Simulation summary

r2SCAN+rVV10 run on FeTiTe3 (P21/m) finished: bulk modulus B_0 = 25 GPa
r2SCAN+rVV10 run on Cs2Sn3Sb2S10 (P21/c) finished: bulk modulus B_0 = 17 GPa
r²SCAN run on ZnIn4 (I4/mmm) finished: bulk modulus B_0 = 45 GPa
r²SCAN run on Sc8Fe2Ag (Imm2) finished: bulk modulus B_0 = 66 GPa
r2SCAN+U run on CaNiVO(PO4)2 (Pnma) finished: bulk modulus B_0 = 94 GPa
r²SCAN run on Nb6FeRu (I4/mmm) finished: bulk modulus B_0 = 191 GPa
r²SCAN run on NbCuGe2 (P4/nmm) finished: bulk modulus B_0 = 153 GPa
r²SCAN run on Mn3CoRu2As3 (Amm2) finished: bulk modulus B_0 = 152 GPa
r²SCAN run on BaMn2C2 (I4/mmm) finished: bulk modulus B_0 = 88 GPa
r²SCAN run on La6NiAl2 (P-62m) finished: bulk modulus B_0 = 39 GPa
r²SCAN run on CoNi9Ge2 (P4/mmm) finished: bulk modulus B_0 = 213 GPa
r2SCAN+U run on Cs2VF6 (Immm) finished: bulk modulus B_0 = 18 GPa
r²SCAN run on ScAgGa (Imm2) finished: bulk modulus B_0 = 94 GPa
r2SCAN+rVV10 run on Sr6Sn2NSe (Fm-3m) finished: bulk modulus B_0 = 40 GPa
r²SCAN run on schaurteite (Ca3Ge(SO4)2(OH)6·3H2O) finished: bulk modulus B_0 = 57 GPa
r²SCAN run on Ni7Pt3 (C2/m) finished: bulk modulus B_0 = 224 GPa
r²SCAN run on LaMg4Pt (Pmma) finished: bulk modulus B_0 = 52 GPa
r²SCAN run on Sc6As2TeS3 (C2/m) finished: bulk modulus B_0 = 90 GPa
r²SCAN run on HfTaMoRh (F-43m) finished: bulk modulus B_0 = 218 GPa
r2SCAN+U run on V2F7 (C2/c) finished: bulk modulus B_0 = 27 GPa
r²SCAN run on HfTiZn17 (R3m) finished: bulk modulus B_0 = 105 GPa
r²SCAN run on Ca4NF5 (Immm) finished: bulk modulus B_0 = 72 GPa
r²SCAN run on CuAuSb3 (P-6c2) finished: bulk modulus B_0 = 74 GPa
r2SCAN+rVV10 run on BaAu2GeS4 (I222) finished: bulk modulus B_0 = 38 GPa
r²SCAN run on Ti5Sn (Cmmm) finished: bulk modulus B_0 = 112 GPa
r²SCAN run on LaZn3Ge (Cmcm) finished: bulk modulus B_0 = 82 GPa
r2SCAN+U run on CaCrF4 (I4/mcm) finished: bulk modulus B_0 = 85 GPa
r²SCAN run on MgAl2S4 (I-4) finished: bulk modulus B_0 = 44 GPa
r²SCAN run on Sc4Fe3Ga16 (P4/mmm) finished: bulk modulus B_0 = 94 GPa
r2SCAN+U run on Bi11Co2O20 (P1) finished: bulk modulus B_0 = 46 GPa
r²SCAN run on ScTiFeCo (F-43m) finished: bulk modulus B_0 = 124 GPa
r²SCAN run on ScZnAl (P-6m2) finished: bulk modulus B_0 = 88 GPa